| crystal | space group | theory | result | experimental value |
|---|---|---|---|---|
| CsPrZnTe3 | Cmcm | r2SCAN+rVV10 | mass density 5.31 g/cm^3; decomposition energy (negative if stable) -2 meV/atom | density 5.379 g/cm³ (orthorhombic, 153 K, calculated from X-ray cell) |
| CaAgVO<sub>4</sub> | Pnma | r2SCAN+U | mass density 4.50 g/cm^3; decomposition energy (negative if stable) -9 meV/atom | - |
| Ag<sub>3</sub>Cd<sub>2</sub>F<sub>7</sub> | Cmc2<sub>1</sub> | r2SCAN+rVV10 | mass density 6.52 g/cm^3; decomposition energy (negative if stable) 59 meV/atom; cohesive energy E<sub>c</sub> 3.30 eV per atom | - |
| Pb<sub>2</sub>Pa<sub>2</sub>O<sub>7</sub> | Fd-3m | r2SCAN | mass density 8.78 g/cm^3; decomposition energy (negative if stable) 76 meV/atom; cohesive energy E<sub>c</sub> 6.31 eV per atom | - |
| Dy<sub>3</sub>Cu<sub>4</sub>Sn<sub>4</sub> | Immm | r2SCAN | mass density 9.00 g/cm^3; decomposition energy (negative if stable) -10 meV/atom; DOS at the Fermi level 0.19 per eV per atom | - |
| Li4Fe5Ti2O12 | P21 | r2SCAN+U | mass density 4.44 g/cm^3; decomposition energy (negative if stable) 56 meV/atom | - |
| BaAs2P | C2/m | r2SCAN+rVV10 | mass density 5.01 g/cm^3; decomposition energy (negative if stable) 23 meV/atom; cohesive energy E<sub>c</sub> 3.76 eV per atom; DOS at the Fermi level 0.03 per eV per atom | - |
| CdI2-type nickel ditelluride | - | optB86b-vdW | mass density 7.68 g/cm^3; decomposition energy (negative if stable) -20 meV/atom; DOS at the Fermi level 0.57 per eV per atom | density 7.575 g/cm³ (melonite, X-ray density) |
| Zr<sub>6</sub>C<sub>2</sub>N | P-3m1 | r2SCAN | mass density 6.30 g/cm^3; decomposition energy (negative if stable) 39 meV/atom; cohesive energy E<sub>c</sub> 6.95 eV per atom; DOS at the Fermi level 0.43 per eV per atom | - |
| manganese(II) orthophosphate | P2<sub>1</sub>/c | r2SCAN+U | mass density 3.75 g/cm^3; decomposition energy (negative if stable) -24 meV/atom | Mn3(PO4)2 (phase not stated): density 3.798 g/cm³ (X-ray cell) |
| Sr<sub>2</sub>ZnS<sub>3</sub> | Pnma | r2SCAN | mass density 3.94 g/cm^3; decomposition energy (negative if stable) 36 meV/atom; cohesive energy E<sub>c</sub> 4.25 eV per atom | - |
| ZnWF<sub>6</sub> | R-3 | r2SCAN | mass density 5.73 g/cm^3; decomposition energy (negative if stable) 76 meV/atom; cohesive energy E<sub>c</sub> 4.42 eV per atom | - |